Computed values

According to harmonic transition-state theory on RPBE//rev-vdW-DF2, the Ru(acac)3* → Ru(CH3C(O)CHC(CH2)O)(acac)2* + H* step on ruthenium (10-15) bearing 5.9 adsorbed NH per nm² (1.69 nm² cell, acac: acetylacetonate) (remark: the layer rearranges into a higher form than its reference, and a lower one may exist; the search may have missed a lower arrangement of the layer; may be too fast, as any rise to the separated fragments isn't counted) has a log10 of the unblocked reaction probability per gas-surface encounter at 300 °C (no blocking by the layer) of -37.1.